Relaxed structures from a DFT study of the reaction GaMe3 → GaMe2* + Me* (dissociative adsorption) on bare wurtzite ZnO(10-10)

They can include metastable forms and reference structures, such as a clean host or a free molecule. Learned potentials proposed many of the starting structures, and made any amorphous part.

A slab (C3GaH9O64Zn64), relaxed in r2SCAN+rVV10 with the first 64 atoms held:
141
Lattice="12.9027 0 0 0 10.3924 0 0 0 27.5" pbc="T T F"
O 1.611 1.972 6
O 4.837 1.972 6
O 8.062 1.972 6
O 11.288 1.972 6
O 1.611 7.168 6
O 4.837 7.168 6
O 8.062 7.168 6
O 11.288 7.168 6
Zn 1.607 0.163 6.344
Zn 4.833 0.163 6.344
Zn 8.059 0.163 6.344
Zn 11.284 0.163 6.344
Zn 1.607 5.359 6.344
Zn 4.833 5.359 6.344
Zn 8.059 5.359 6.344
Zn 11.284 5.359 6.344
Zn 3.224 2.578 6.815
Zn 6.45 2.578 6.815
Zn 9.675 2.578 6.815
Zn 12.901 2.578 6.815
Zn 3.224 7.774 6.815
Zn 6.45 7.774 6.815
Zn 9.675 7.774 6.815
Zn 12.901 7.774 6.815
O 3.22 4.541 6.964
O 6.446 4.541 6.964
O 9.671 4.541 6.964
O 12.897 4.541 6.964
O 3.22 9.737 6.964
O 6.446 9.737 6.964
O 9.671 9.737 6.964
O 12.897 9.737 6.964
O 0.003 1.941 8.765
O 3.228 1.941 8.765
O 6.454 1.941 8.765
O 9.68 1.941 8.765
O 0.003 7.137 8.765
O 3.228 7.137 8.765
O 6.454 7.137 8.765
O 9.68 7.137 8.765
Zn -0.001 5.179 8.878
Zn 3.225 5.179 8.878
Zn 6.45 5.179 8.878
Zn 9.676 5.179 8.878
Zn -0.001 10.376 8.878
Zn 3.225 10.376 8.878
Zn 6.45 10.376 8.878
Zn 9.676 10.376 8.878
Zn 1.616 2.556 9.675
Zn 4.841 2.556 9.675
Zn 8.067 2.556 9.675
Zn 11.293 2.556 9.675
Zn 1.616 7.752 9.675
Zn 4.841 7.752 9.675
Zn 8.067 7.752 9.675
Zn 11.293 7.752 9.675
O 1.612 4.53 9.758
O 4.838 4.53 9.758
O 8.064 4.53 9.758
O 11.289 4.53 9.758
O 1.612 9.726 9.758
O 4.838 9.726 9.758
O 8.064 9.726 9.758
O 11.289 9.726 9.758
O 11.293 7.123 11.547
O 1.611 1.929 11.56
O 4.841 1.935 11.561
O 8.068 1.927 11.559
O 11.292 1.943 11.561
Zn 1.608 5.17 11.639
Zn 4.838 5.153 11.641
Zn 8.069 5.166 11.64
Zn 11.289 5.155 11.639
O 1.587 7.144 11.574
O 4.838 7.128 11.559
O 8.086 7.14 11.568
Zn 1.614 10.344 11.639
Zn 8.069 10.344 11.64
Zn 4.843 10.352 11.637
Zn 11.292 10.364 11.623
Zn 0.005 2.59 12.44
Zn 3.224 2.584 12.437
Zn 6.457 2.581 12.44
Zn 9.675 2.582 12.441
Zn 3.218 7.773 12.434
Zn 6.458 7.773 12.434
O 3.22 4.541 12.546
O 6.454 4.538 12.545
Zn 9.714 7.774 12.477
Zn 12.863 7.77 12.494
O 3.23 9.732 12.54
O 6.454 9.732 12.544
O 9.694 9.741 12.546
O 12.892 9.737 12.541
O -0.001 4.546 12.558
O 9.678 4.538 12.553
O 3.225 7.132 14.35
O 6.447 7.131 14.347
O 3.221 1.943 14.352
O 6.463 1.94 14.354
O 9.684 1.923 14.354
O 12.894 1.931 14.352
O 9.73 7.169 14.362
O 12.838 7.176 14.397
Zn 0.022 10.352 14.444
Zn 3.224 5.167 14.498
Zn 6.447 5.167 14.494
Zn 9.68 5.207 14.487
Zn 12.896 5.207 14.497
Zn 9.678 10.343 14.457
Zn 3.239 10.369 14.482
Zn 6.459 10.365 14.489
Zn 11.286 2.777 14.95
Zn 8.082 7.914 14.949
Zn 4.843 2.748 14.968
Zn 1.603 2.762 14.963
Zn 8.078 2.764 14.971
Zn 1.595 7.924 14.954
Zn 4.838 7.957 14.964
O 1.601 4.572 15.31
O 4.837 4.558 15.312
O 8.071 4.576 15.301
O 11.285 4.577 15.32
O 1.623 9.744 15.266
O 8.073 9.732 15.277
O 4.847 9.766 15.312
O 11.31 9.791 15.36
Zn 11.275 7.742 15.456
H 11.273 6.33 17.263
Ga 11.312 9.671 17.3
H 8.785 10.139 17.441
C 10.949 7.364 17.451
H 0.983 9.474 17.587
H 9.882 7.318 17.68
C 9.661 0.036 18.022
H 0.406 0.687 17.997
H 9.738 1.129 18.016
C 0.174 10.013 18.075
H 11.48 7.618 18.375
H 0.156 9.763 19.139
H 9.526 10.124 19.062

A slab (C3GaH9O64Zn64), relaxed in r2SCAN+rVV10 with the first 64 atoms held:
141
Lattice="12.9027 0 0 0 10.3924 0 0 0 27.5" pbc="T T F"
O 1.611 1.972 6
O 4.837 1.972 6
O 8.062 1.972 6
O 11.288 1.972 6
O 1.611 7.168 6
O 4.837 7.168 6
O 8.062 7.168 6
O 11.288 7.168 6
Zn 1.607 0.163 6.344
Zn 4.833 0.163 6.344
Zn 8.059 0.163 6.344
Zn 11.284 0.163 6.344
Zn 1.607 5.359 6.344
Zn 4.833 5.359 6.344
Zn 8.059 5.359 6.344
Zn 11.284 5.359 6.344
Zn 3.224 2.578 6.815
Zn 6.45 2.578 6.815
Zn 9.676 2.578 6.815
Zn 12.901 2.578 6.815
Zn 3.224 7.774 6.815
Zn 6.45 7.774 6.815
Zn 9.676 7.774 6.815
Zn 12.901 7.774 6.815
O 3.22 4.541 6.964
O 6.446 4.541 6.964
O 9.672 4.541 6.964
O 12.897 4.541 6.964
O 3.22 9.737 6.964
O 6.446 9.737 6.964
O 9.672 9.737 6.964
O 12.897 9.737 6.964
O 0.003 1.941 8.765
O 3.228 1.941 8.765
O 6.454 1.941 8.765
O 9.68 1.941 8.765
O 0.003 7.137 8.765
O 3.228 7.137 8.765
O 6.454 7.137 8.765
O 9.68 7.137 8.765
Zn -0.001 5.179 8.878
Zn 3.225 5.179 8.878
Zn 6.45 5.179 8.878
Zn 9.676 5.179 8.878
Zn -0.001 10.376 8.878
Zn 3.225 10.376 8.878
Zn 6.45 10.376 8.878
Zn 9.676 10.376 8.878
Zn 1.616 2.556 9.675
Zn 4.841 2.556 9.675
Zn 8.067 2.556 9.675
Zn 11.293 2.556 9.675
Zn 1.616 7.752 9.675
Zn 4.841 7.752 9.675
Zn 8.067 7.752 9.675
Zn 11.293 7.752 9.675
O 1.612 4.53 9.758
O 4.838 4.53 9.758
O 8.064 4.53 9.758
O 11.289 4.53 9.758
O 1.612 9.726 9.758
O 4.838 9.726 9.758
O 8.064 9.726 9.758
O 11.289 9.726 9.758
O 1.632 7.113 11.528
O 1.613 1.942 11.557
O 4.834 1.913 11.562
O 8.069 1.927 11.569
O 11.281 1.945 11.559
Zn 1.647 5.15 11.642
Zn 4.827 5.16 11.649
Zn 8.059 5.164 11.642
Zn 11.283 5.179 11.634
O 4.837 7.136 11.556
O 8.075 7.145 11.578
O 11.306 7.149 11.576
Zn 1.657 10.369 11.597
Zn 11.25 10.368 11.603
Zn 4.82 10.329 11.669
Zn 8.059 10.341 11.659
Zn 6.444 2.574 12.445
Zn -0.001 2.652 12.386
O 0 9.681 12.384
Zn 3.229 2.549 12.474
Zn 9.673 2.597 12.455
O 6.451 4.535 12.546
O 0.003 4.591 12.543
Zn 0.061 7.707 12.492
Zn 3.204 7.784 12.462
Zn 6.438 7.765 12.461
Zn 9.695 7.785 12.458
O 3.234 4.503 12.562
O 9.677 4.556 12.556
O 6.447 9.728 12.575
O 3.191 9.754 12.615
O 9.692 9.751 12.601
Zn 0.061 0 14.136
O 12.896 1.939 14.259
O 3.207 7.16 14.294
O 3.186 1.85 14.385
O 6.444 1.926 14.363
O 9.707 1.957 14.381
O 6.451 7.142 14.384
O 0.108 7.207 14.406
O 9.72 7.193 14.399
Zn 9.708 0.001 14.531
Zn 0.035 5.24 14.5
Zn 3.217 5.218 14.51
Zn 6.435 5.167 14.501
Zn 9.686 5.204 14.502
Zn 6.417 10.349 14.534
Zn 3.105 10.269 14.604
Zn 1.596 2.737 14.966
Zn 4.795 2.717 14.961
Zn 8.058 2.76 14.958
Zn 11.333 2.8 14.963
Zn 4.791 7.912 15.009
Zn 11.368 7.926 15.003
Zn 8.059 7.965 14.98
O 1.614 4.535 15.294
O 4.826 4.529 15.29
O 8.072 4.575 15.291
O 11.314 4.61 15.296
O 4.787 9.74 15.337
O 8.087 9.782 15.322
O 11.442 9.818 15.317
O 1.372 9.726 15.437
Zn 1.7 7.667 15.599
Ga 12.837 9.964 16.778
H 0.888 1.97 17.154
H 12.02 1.995 17.216
H 3.36 6.563 17.229
C 2.405 7.088 17.345
H 12.24 7.449 17.271
C 0.006 1.408 17.482
H 1.723 6.385 17.826
C 12.305 8.392 17.83
H 2.565 7.939 18.012
H 11.317 8.608 18.247
H 0.042 1.396 18.574
H 0.089 8.193 18.654
